Calculated properties

At the GGA-PBE level, Al2AsP (R-3m) shows a lowest optical phonon at the zone centre (negative if imaginary) of 130.9 cm⁻¹.

At the GGA-PBEsol level, GaBP2 (P3m1) (+3.6% (0001) biaxial strain) shows a lowest optical phonon at the zone centre (negative if imaginary) of 118.1 cm⁻¹, a mean lattice thermal conductivity at 300 K of 30.89 W/(m K), a lattice thermal conductivity across the c axis at 300 K of 31.68 W/(m K), a lattice thermal conductivity along the c axis at 300 K of 29.32 W/(m K) and a mean lattice thermal conductivity at 300 K with a single isotope of each element of 32.38 W/(m K).